Calculated properties

beta-osmium tetraphosphide | r²SCAN | V/N: 15.7 A^3/atom
LaGeBr (P4/nmm, No. 129) | r²SCAN+rVV10 | formation energy per atom: -1.45 eV/atom
Ba2TeO4 (Fmm2) | r²SCAN | electron effective mass: 0.53 m₀
strontium magnesium bismuth hydride SrMgBiH (P3m1, No. 156), temperature: 600, doping: 20 | a relaxation time of 10 fs in r²SCAN with spin-orbit coupling | maximum n-type power factor at 600 K (τ = 10 fs): 50.2 μW/(cm K²) | peak thermoelectric power factor (PF) for holes at 600 K with a constant relaxation time of 10 fs: 22.6 μW/(cm K²)
HgAsO3 (P-31m) | r²SCAN, of the electrons alone | birefringence: 0.315 | refr. index: 2.041
Cu3Au-type ZrIr3 | linear response in PBEsol | λep: 0.40
CaCuTeF (P4/nmm, No. 129) | r²SCAN | calculated Eg: 2.22 eV
lithium samarium selenide LiSmSe2 (P3m1, No. 156), temperature: 300, carriers: holes, doping: 19 | phonons at Γ and the response to a field (PBEsol) | total (electronic + ionic) dielectric constant passed to AMSET: 14.0 | effective polar-mode energy Epo: 29 meV
thallium indium chloride Tl3In2Cl7 (R3, No. 146) | optB86b-vdW | total magnetic moment per atom: 0.00 μB/atom
KGeBr3 (R3c) | r²SCAN+rVV10 | effective mass of the large electron polaron: 1.568 m₀ | effective mass of the large hole polaron: 0.361 m₀ | Fröhlich coupling constant for electrons: 3.46 | Fröhlich polaron binding energy for electrons: 77.5 meV | dimensionless Fröhlich parameter α (holes): 1.94 | Fröhlich polaron binding energy for holes: 42.0 meV
RbLuO2 (R-3m) | r²SCAN+rVV10 | total magnetic moment per atom: 0.00 μB/atom
MgAl3Te4I (P3m1) | r²SCAN+rVV10, without spin-orbit coupling | electron effective mass: 0.42 m₀
SrCaNF (R3m, No. 160) | r²SCAN | maximum thickness-mode coupling k_t² for longitudinal bulk acoustic waves: 3.4 % | piezoelectric charge coefficient d33 along the direction of its maximum: 11.9 pC/N | maximum longitudinal piezoelectric constant e33: 0.80 C/m2 | maximum effective transverse piezoelectric coefficient e31,f: 0.65 C/m2 | largest g33 over all crystal orientations: 65.4 mV m/N | highest thin-film figure of merit for energy harvesting (e31,f²/ε): 2.3 GPa
NaUO3F (R3m, No. 160) | HSE06 | calculated minimum direct band gap: 3.80 eV
LiZrPdTl (F-43m) | r²SCAN+rVV10 | lowest Γ-point optical vibrational wavenumber: 136 cm^-1 | highest zone-centre phonon wavenumber with the longitudinal-optical (LO) correction: 372 cm^-1
beryllium aluminum sulfide Be2Al2S5 (C2, No. 5) | r²SCAN | total magnetic moment per atom: 0.00 μB/atom